First-principles data

triclinic MgGa2SSe3 (P1) (under uniaxial strain of +2% in the [001] direction) was studied in r2SCAN, where its average volume per atom equals 24.9 Å3/atom. Within HSE06, trigonal KCaSbCl6 (P312) (remark: doubtful) is found to have a conduction-band effective mass of 1.17 m0. triclinic C6H5FN2 (P-1) was studied in r2SCAN+D3(BJ), where its average volume per atom equals 10.0 Å3/atom. Ag2MgSnSe2Te2 (C2) was studied in PET-OMat-S (machine-learned potential), where its frequency of the lowest Γ-point optical mode (negative values denote imaginary frequencies) equals 31.87 1/cm. monoclinic Cd2Pb3O8 (C2/m) was studied in r2SCAN, where its mean bond length between the Pb site and its 6 nearest neighbours equals 2.196 angstrom. orthorhombic In2CuMnS4 (Pmm2) was studied in PBEsol, where its density of states N(E) averaged over approximately EF ± 0.4 eV equals 0.413 states/eV per atom, its spin polarization around the Fermi energy equals -68.04 %, its largest atomic spin magnetic moment equals 3.836 μ_B and its relative energy vs. I-42m ordering equals 7.989 meV per atom. CaMnRuSi2 (I-4m2) (spins 120° spiral) was studied in HSE06, where its magnetization M equals 0.00 μ_B/atom. Within r2SCAN, tetragonal calcium nickel nitride (CaNiN) (P4/mmm) (under uniaxial strain of -1.6% in the [001] direction) is found to have a mean transverse normal strain of 0.256 %.